Si(001) + 3 N + 2 H (structure 411789)
functional: PBEsol
E_rel (start = 0): -0.65 eV